| crystal | system | functional | remark | result |
|---|---|---|---|---|
| amorphous-phase In₂O₃ | In atom (bonded to 5 O at 2.06 to 2.41 Å), defect-free, quenched sample 6 | r2SCAN with semicore states | such values missed their lab check, which had only other elements; a learned potential made the glass | ¹¹⁵In nuclear quadrupole coupling constant (C_Q) 258 MHz |
| amorphous In-Ga oxide (In:Ga = 2:1) | In atom (bonded to 6 O; 3.87 Å from the defect) at an O vacancy holding one H (charge +1; as H on metal; the missing O was bonded to 1 In and 2 Ga; nearest metals In at 1.6 Å, Ga at 1.9 Å, Ga at 3.2 Å, In at 3.2 Å and Ga at 3.3 Å) | LAK on r2SCAN geometries | such values missed their lab check, which had only other elements; a learned potential made the glass; includes a lasting rearrangement of the glass | ¹¹⁵In nuclear quadrupole coupling constant (C_Q) 356 MHz |
| amorphous multicomponent oxide with In, Ga and Zn cations in a mole ratio of 3:1:1 | In atom (bonded to 5 O; 2.74 Å from the defect) at interstitial H (charge +1; as a hydroxyl; nearest metals Zn at 2.4 Å, In at 2.6 Å, In at 2.7 Å, In at 2.8 Å and In at 3.4 Å) | r2SCAN | such values missed their lab check, which had only other elements; a learned potential made the glass | ¹¹⁵In nuclear quadrupole coupling constant (C_Q) 190 MHz; quadrupolar asymmetry parameter η_Q 0.17 |
| amorphous In-Ga-Zn oxide (In:Ga:Zn = 2:3:1) | In atom (with a share of the trapped electrons; neighbours O at 2.10, 2.10, 2.29, 2.42 and 2.51 Å; nearest metal In at 2.88 Å; 3.04 Å from the defect) at interstitial H (charge -1; as a hydroxyl; nearest metals Ga at 2.5 Å, In at 2.6 Å, In at 2.7 Å, In at 3.0 Å and In at 3.2 Å) | r2SCAN | such values missed their lab check, which had only other elements; a learned potential made the glass; it may ionize in a larger cell; metals trap two of the electrons, and in HSE06 such forms are almost never as stable as charge +1; the sign means little, as η is near 1 | ¹¹⁵In nuclear quadrupole coupling constant (C_Q) 252 MHz; quadrupolar asymmetry parameter η_Q 0.84 |
| amorphous multicomponent oxide with In, Ga and Zn cations in a mole ratio of 10:1:1 | In atom (bonded to 6 O at 2.10 to 2.37 Å), defect-free, quenched sample 6 | r2SCAN with semicore states | such values missed their lab check, which had only other elements; a learned potential made the glass | ¹¹⁵In nuclear quadrupole coupling constant (C_Q) -200 MHz |
| amorphous In-Ga mixed oxide with a molar In-to-Ga ratio of 1:1 | In atom (bonded to 5 O; 2.71 Å from the defect) at interstitial H (charge -1; as a hydroxyl; nearest metals Ga at 2.5 Å, In at 2.5 Å, In at 2.7 Å, In at 2.7 Å and In at 2.8 Å) | LAK on r2SCAN geometries | such values missed their lab check, which had only other elements; a learned potential made the glass; it may ionize in a larger cell; metals trap two of the electrons, and in HSE06 such forms are almost never as stable as charge +1; includes a lasting rearrangement of the glass | ¹¹⁵In nuclear quadrupole coupling constant (C_Q) 175 MHz |
| amorphous In-Zn mixed oxide with a molar In-to-Zn ratio of 2:1 | In atom (bonded to 5 O at 2.04 to 2.24 Å), defect-free, quenched sample 4 | LAK on r2SCAN geometries | such values missed their lab check, which had only other elements; a learned potential made the glass; the sign means little, as η is near 1 | ¹¹⁵In nuclear quadrupole coupling constant (C_Q) -232 MHz |
| amorphous In-Zn mixed oxide with a molar In-to-Zn ratio of 5:1 | In atom (bonded to 6 O at 2.11 to 2.44 Å), defect-free, quenched sample 4 | LAK on r2SCAN geometries | such values missed their lab check, which had only other elements; a learned potential made the glass | ¹¹⁵In nuclear quadrupole coupling constant (C_Q) 165 MHz |
| amorphous In-Ga-Zn oxide (In:Ga:Zn = 4:1:1) | In atom (bonded to 5 O at 2.05 to 2.24 Å), defect-free, quenched sample 7 | r2SCAN with semicore states | such values missed their lab check, which had only other elements; a learned potential made the glass | ¹¹⁵In nuclear quadrupole coupling constant (C_Q) -123 MHz |
| amorphous In-Zn oxide (In:Zn = 1:1) | In atom (bonded to 6 O and 1 H; to 6 O without the defect; 2.07 Å from the defect) at an O vacancy holding two H (charge 0; as two H on metals; the missing O was bonded to 2 In and 2 Zn; nearest metals Zn at 2.0 Å, In at 2.1 Å, Zn at 2.5 Å, In at 2.7 Å and In at 3.4 Å) | LAK on r2SCAN geometries | such values missed their lab check, which had only other elements; a learned potential made the glass; the structure isn't a minimum in HSE06 | ¹¹⁵In nuclear quadrupole coupling constant (C_Q) -228 MHz |